Simulation summary

A Ga atom (bonded to 5 O; to 4 O without the defect; 1.47 Å from the defect) at an O vacancy (charge +2; the missing O was bonded to 3 Ga; nearest metals Ga at 1.5 Å, Ga at 2.0 Å, Ga at 2.8 Å, Ga at 3.0 Å and Ga at 3.4 Å) in amorphous Ga-Zn oxide (Ga:Zn = 5:1) was studied in r2SCAN (remark: not checked against measurements; a learned potential made the glass; without the cell's charged background, about 0.2 eV higher per unit of positive charge; with the core hole its sign may differ), where its initial-state ΔBE(Ga 1s) vs. the Ga mean in the defect-free film equals -0.28 eV and its Ga 1s binding energy shift in the initial-state approximation, relative to the same atom without the defect equals -0.39 eV.

An O atom (bonded to 4 In; to 3 In without the defect; 3.19 Å from the defect) at an O vacancy holding one H (charge +1; as H on metal; the missing O was bonded to 3 In; nearest metals In at 2.1 Å, In at 2.2 Å, In at 2.3 Å, In at 3.1 Å and In at 3.2 Å) in amorphous In2O3 was studied in r2SCAN (remark: not checked against measurements; a learned potential made the glass; without the cell's charged background, about 0.2 eV higher per unit of positive charge; with the core hole its sign may differ), where its initial-state ΔBE(O 1s) vs. the O mean in the defect-free film equals 0.07 eV and its O 1s binding energy shift in the initial-state approximation, relative to the same atom without the defect equals 0.04 eV.

Within binary-encounter-Bethe (BEB) theory on G0W0 levels//ωB97X-D3(BJ), gaseous C2HCl3 (name: trichloroethylene) (remark: not checked against measurements) is found to have a σ_ion (total, electron impact, 10 eV) of 0.0393 Å², a σ_ion (total, electron impact, 12 eV) of 0.352 Å², a σ_ion (total, electron impact, 15 eV) of 1.89 Å², a σ_ion (total, electron impact, 20 eV) of 5.14 Å², a σ_ion (total, electron impact, 30 eV) of 9.72 Å² and a σ_ion (total, electron impact, 50 eV) of 13.4 Å².

t-HfO2:La (P42/nmc) with 12.5% La on the cation sublattice and 3.12% charge-compensating V_O on the O sublattice (lattice-matched to the polar phase's (001) plane under -2% biaxial strain, own minimum-energy orientation, cation disorder from a single Hf28La4O62 SQS) was studied in r2SCAN+rVV10 (remark: this method missed its lab check; the polar phase is strongly distorted; the tetragonal cell is distorted, and is tetragonal only on average), where its energy relative to the polar orthorhombic Pca2_1 film equals -21.2 meV per formula unit.

Os impurity in hexagonal WC (tungsten carbide) in P-6m2, no. 187 (rich limits from the elemental reference phases or the onset of spontaneous vacancy formation, neglecting secondary compound phases) was studied in r2SCAN (remark: this method missed its lab check), where its activation energy for W-vacancy-mediated diffusion at equilibrium under W-rich conditions, referenced to the most stable site equals 10.48 eV and its activation energy for W-vacancy-mediated diffusion at equilibrium under C-rich conditions, referenced to the most stable site equals 10.02 eV.

WCl6* → WCl5* + Cl* on H-precovered, Si-terminated tetragonal WSi2(112) (7.2 H/nm²) (lateral cell area: 1.24 nm²) was studied in RPBE//rev-vdW-DF2 (remark: the layer rearranges into a higher form than its reference, and a lower one may exist; any barrier to entering the layer is left out; no saddle, and the path may rise further; the top lies below the separated reactants or products), where its highest energy on the proposed pathway, relative to the vapour-phase reactant equals -0.76 eV.

Within RPBE//r2SCAN+rVV10, the reaction Zn-O-H* + InMe3 → Zn-O-InMe2* + CH4 (next cycle's ligand exchange; following O-H* + ZnMe2 → O-ZnMe* + CH4 and then O-ZnMe* + H2O → O-Zn(OH)* + CH4; the grafted Zn is bonded to one O and one OH of the surface) on α-cristobalite SiO2(101) surface with 4.9 single silanol groups/nm² (lateral cell size 1.63 nm²) (remark: not checked against measurements; other bonds change too) is found to have an energy of the separated products relative to the separated reactants of -0.73 eV, a reaction energy ΔE from non-interacting reactants to adsorbed products, desorption not included of -0.66 eV and a volatile by-product desorption energy of -0.07 eV.

A silicon–fluorine defect pair (Si_Ge–F_i) in Ge (germanium) (at the measured lattice, charge -1, C3v symmetry, atom: the defect's F, with 1 Si and 9 Ge as neighbours) was studied in r2SCAN (remark: the cell may be too small; may depend on the cell's size and k-points), where its on-site force constant along the stiffest axis (all other atoms fixed) equals 10.1 eV/Å², its self-force constant along the middle principal axis with the rest of the lattice frozen equals 4.48 eV/Å² and its on-site IFC (softest axis, other atoms fixed) equals 4.44 eV/Å².

An O atom (bonded to 1 Ge at 1.75 Å and 1 Hf at 2.10 Å with an angle of 155°; 3.2 Å from the defect's centre; 0.6 Å into the amorphous HfO2 from the interface) at a Ge dangling bond (backed by three Ge) with added F (charge 0; 0.1 Å into the amorphous HfO2 from the interface) in a stack of HfO2 on Ge(001) was studied in HSE06 (remark: one small model of the interface; includes a wider rearrangement of the stack; atoms move off their sites), where its oxygen partial atomic charge (IAO scheme, ground state) equals -0.82 e.

Within PBEsol ΔSCF on r2SCAN+rVV10 geometries, an O atom (bonded to C, and to Al of the surface; O-C 1.30 Å, O-surface Al 1.90 Å) of intact adsorbed CoCp(CO)2 on clean (10-10)-oriented AlN surface (θ = 1.08 nm⁻²) (remark: not checked against measurements) is found to have a core-level O 1s binding-energy shift (relative to O bonded to C in gaseous CoCp(CO)2) of -1.94 eV.

SF6 adsorbed on bare GaAs(110) (coverage 0.74 per nm², intact) was studied in r2SCAN+rVV10 (remark: at best metastable, as a reacted form is lower in r2SCAN+rVV10), where its E_def(surface) equals 0.00 eV, its adsorbate strain energy (distortion/interaction analysis) equals 0.01 eV, its ΔE_int of the deformed adsorbate and slab equals -0.29 eV and its nonlocal correlation contribution to the adsorption energy (dispersion) equals -0.21 eV.

Within LAK on r2SCAN geometries, a Zn atom (neighbours O at 1.92, 1.98, 2.02 and 2.06 Å; nearest metal Zn at 2.70 Å; 7.05 Å from the defect) at an O vacancy holding one H (charge 0; as H on metal; the missing O was bonded to 2 Ga and 1 Zn; nearest metals Ga at 1.9 Å, Ga at 2.1 Å, Zn at 2.5 Å, Zn at 2.8 Å and Zn at 2.8 Å) in amorphous Ga-Zn oxide (Ga:Zn = 1:5) (remark: a learned potential made the glass; it may ionize in a larger cell; this form is never the stable one in HSE06) is found to have a s contribution to the local spin moment in the PAW sphere of 0.002 electrons, a p component of the local spin magnetization in the PAW sphere of 0.000 electrons and an atomic d spin population ρ_d within the PAW radius of 0.000 electrons.

The band of the symmetric N-C stretch of CH3 bonded to N (4 modes per cell) at the reacting site after the step Ti(NMe2)4 → Ti(NMe2)3* + NMe2* on (2×2)-O/Ru(0001), 0.25 ML in hcp hollow sites (A_cell = 1.0 nm²) was studied in PBEsol (remark: not checked against measurements; the product may have lower forms), where its infrared intensity per cell for polarization perpendicular to the surface equals 37 km/mol.

The open step along [1-100] on the (0001) surface of Ti in P63/mmc (unreconstructed, one layer high, from the vicinal (11-29) surface with terraces 6.5 Å wide, mean of two alternating steps) was studied in PBEsol, where its reduction in step energy per period due to relaxation equals 74 meV, its number of missing neighbors within 3.41 Å per step period, in excess of those of the terraces equals 4, its periodicity L along the step direction equals 5.02 Å and its step height equals 2.30 Å.

Within optB86b-vdW, a bilayer of GaSe-type Ga2SSe (Se-Ga-Ga-S from the bottom) on SnS2 in AbC BaaB stacking (stacking order: bottom → top, anions: uppercase, in-plane lattices: strained to match) (remark: not checked against measurements) is found to have a valence band edge E_v relative to the vacuum above the top surface of -6.235 eV and a conduction band edge with respect to the vacuum level above the slab of -5.649 eV.

Within ωB97M-V/SMD//B3LYP-D4, the aqueous reaction C2H8O2Si2 (SMILES C[Si]1(C)O[SiH2]O1) + HF → SiF(CH3)2(OSiH2OH) (undissociated molecules at 1 mol/L in pure water, no explicit solvent) (remark: checked against only a few measurements; the continuum hydrates HF too weakly) is found to have a reaction Gibbs energy Δ_rG at 25 °C of -118.5 kJ/mol and an electronic reaction energy ΔE of -152.6 kJ/mol.